Simulation summary

PtPd5Cu6 [Cmmm] by DFT-HSE06 (remark: doubtful: it includes the strain energy of another functional's geometry) => E_form -0.2 eV per atom
KAcCl4 [P4/mmm], neutral Cl vacancy, 24-atom cell by r²SCAN+D3(BJ) => total spin moment per cell 1 μB, maximum local spin moment 0.081 μB